tetragonal ScZrRuCo(110) surface in P4mm, 4.5 Å thick layer by GGA-PBEsol -> surface energy γ 1.94 J/m2
orthorhombic Rb2KOCl(110) surface in Cmcm, 11.8 Å thick layer by HSE12s -> EA 0.95 eV
BaSrTa2O7 in Immm, F substituting for O (site 4 of 5), 1 in 28 by MS1 (remark: doubtful: the moment doesn't fit the electron count, so bands are partly filled on this k-mesh) -> net μ_spin per cell 0.555 Bohr magnetons, highest spin moment of any atom 0.131 Bohr magnetons
Mg3HfTi2N6 in C2/m, (010) surface, 13.8 Å film by optB88-vdW -> IP 4.44 eV
rhombohedral Fe2Co2Al in R-3m by DFT-LDA -> volume 10.8 Å³ per atom
monoclinic In4AsSb3(010) surface in C2/m, 8.3 Å thick layer by r²SCAN+D3(BJ)-ATM -> DOS within ~0.2 eV of E_F 0.500 states/eV per atom
trigonal Pt5S3Se6Te in P3m1 by r²SCAN+D3(BJ) -> cell parameter a 3.711 angstrom, cell parameter along the c axis 25.77 angstrom
SrCaScAg4Ge3 in I212121 by r²SCAN -> volume 21.7 Å³ per atom
cubic LaYRuPd(110) surface in F-43m, 9.9 Å thick layer by GGA-PBEsol -> vacuum work function 3.28 eV
tetragonal MgSc2Mn(110) surface in P4/mmm, 8.9 Å thick layer by GGA-PBEsol -> surface energy γ 1.29 J/m2
hexagonal GdInO3 by r²SCAN -> enthalpy of formation -2.79 eV per atom
tetragonal Ag4SSe in P4mm, Zn_Ag center, 1 out of 16 by r²SCAN -> energy of substitution 0.70 eV
Bi3Sb3S2Te7 in P1, sheet, 1 layer by optB86b-vdW (remark: doubtful) -> EA 4.35 eV
TaNbN in P21/m by r²SCAN -> cell parameter a 4.849 angstrom, lattice constant b 3.104 angstrom, cell parameter along the c axis 5.402 angstrom, density ρ 11.76 g/cm3, nearest-neighbor distance averaged over all atoms 2.160 angstrom, β angle of the conventional unit cell 90.12 deg
Sr5Ag3 in Fmmm, neutral Sr vacancy (4-fold site), 32-atom cell, Sr-rich by r²SCAN -> defect formation enthalpy ΔH_f 0.74 eV
B2 VRu in Pm-3m, Zn substituting for V, 1 in 16 by HSE (remark: doubtful: it includes the strain energy of another functional's geometry) -> energy of substitution -1.47 eV
CuGePS in R3m, (11-20) surface, 7.5 Å film by r²SCAN+rVV10+SOC -> EA 4.75 eV
tetragonal Co3Cu4Al7 in P4/mmm, Zn_Al center (site 1 of 4), dopant: Zn, 14.3% by HSE (remark: doubtful: the cell isn't fully relaxed) -> DOS within ~0.4 eV of E_F 0.198 states/eV per atom, electron spin polarization in an energy window around E_F -10.32 %, net μ_spin per cell 3.192 Bohr magnetons, highest spin moment of any atom 1.749 Bohr magnetons
trigonal Pb6SSe2Te3 in P3m1, Ga_Pb center (site 1 of 6), 1 out of 18 by r²SCAN+rVV10 (remark: doubtful: a missing or small moment may come from starting with too little spin, or none) -> energy of substitution 1.32 eV
monoclinic YSbS3(010) surface in P2_1/m, 8.1 Å thick layer by vdW-DF3-opt1 -> calculated bandgap energy 1.51 eV
orthorhombic Rb3AuSn4 in Pmmn, Hg_Au center, 1 out of 4 by MS-PBEl -> calculated E_LUMO − E_HOMO 0.000 eV
monoclinic InAlPSb(001) surface in P2_1/m, 9.7 Å thick layer by HSE -> vacuum work function 4.38 eV
rhombohedral Mg2Cd3S4Se(11-20) surface in R3m, 8.2 Å thick layer by HSE12s -> calculated minimum direct energy gap 3.034 eV
orthorhombic Cd2Zn3O5 in Imm2, Al_Zn center (site 1 of 2), 1 out of 9 by r²SCAN+D4 (remark: doubtful: it includes the strain energy of another functional's geometry) -> energy of substitution -3.60 eV